Task: estimate the GGA-PBEsol result for Y2Zn2In [P4/mbm, tetragonal].
Answer: density of states within about 0.4 eV of the Fermi level 0.766 states/eV per atom

Task: estimate the r²SCAN result for a Nb_Mn center in MnAl12 [Im-3, cubic] (substituted fraction x = 1/4).
Answer: density of states within about 0.4 eV of the Fermi level 0.309 states/eV per atom

Q: What does HSE06 give for Zr3AuC [Cmcm, orthorhombic]?
A: The density of states within about 0.4 eV of the Fermi level is 0.461 states/eV per atom.

Q: What does HSEsol give for P substituting for As in Cu9SbAs2S12 [I-42m] (1 in 4)?
A: The density of states within about 0.4 eV of the Fermi level is 0.004 states/eV per atom.

Task: estimate the EV93 result for Au substituting for Co in CoNiCuSi [F-43m] (1 in 8).
Answer: density of states within about 0.4 eV of the Fermi level 0.582 states/eV per atom, spin polarisation near the Fermi level -6.45 % and largest spin moment on one atom 0.700 μB

Task: estimate the LDA result for AgCu8Se6 [R-3, rhombohedral].
Answer: density of states within about 0.4 eV of the Fermi level 0.537 states/eV per atom

Task: estimate the rMS-RPBEl result for an Ag_Ni center in CuAl2-type Ta2Ni (substituted fraction x = 1/8).
Answer: density of states within about 0.4 eV of the Fermi level 0.896 states/eV per atom

Q: What does HISS give for a Sr_La center (7-fold site) in La4Ni3Pb4 [R3, rhombohedral] (substituted fraction x = 1/12)?
A: The density of states within about 0.4 eV of the Fermi level is 0.461 states/eV per atom.